At the r2SCAN ΔSCF level, an O atom (of a hydroxyl; neighbours Zn at 2.02 Å (which has 5 O), Zn at 2.06 Å (5 O), In at 2.22 Å (6 O); H at 0.973 Å; 0.97 Å from the defect) at interstitial H (charge -1; as a hydroxyl; nearest metals Zn at 2.4 Å, Zn at 2.5 Å, Ga at 2.5 Å, Ga at 2.5 Å and In at 2.8 Å) in a-InGaZnO4 (remark: a learned potential made the glass; metals trap two of the electrons, and in HSE06 such forms are almost never as stable as charge +1; without the cell's charged background, about 0.2 eV higher per unit of positive charge) shows an O 1s core-level binding energy shift relative to the O average in the defect-free film of 1.03 eV.

At the r2SCAN ΔSCF on r2SCAN+rVV10 geometries level, an O atom (in CO2; bonded to C) of reacted CO2 (inserted into a surface Si-O bond) on amorphous SiO2 with 4.1 OH per nm² (coverage 0.69 per nm²) (remark: not checked against measurements; one small patch, and a learned potential made the glass; the surface is metastable, as it has a lower form; other products may be lower) shows an O 1s XPS chemical shift referenced to the O atom bonded to C in the free CO2 molecule of -3.02 eV, an initial-state contribution to the O 1s core-level shift relative to O bonded to C in gas-phase CO2 of -1.22 eV and an O 1s final-state shift (screening part only) vs. C-bonded O in CO2(g) of -1.80 eV.